Calculated properties

DFT-r2SCAN run on SrZn2P2 in P-3m1 finished: average volume of strontium atoms by Bader partitioning = 18.4 Å³, average volume of zinc atoms by Bader partitioning = 14.4 Å³, average volume of phosphorus atoms by Bader partitioning = 27.6 Å³
r2SCAN+rVV10 run on Sb5Se in #44 finished: average volume of antimony atoms by Bader partitioning = 29.0 Å³, average volume of selenium atoms by Bader partitioning = 28.9 Å³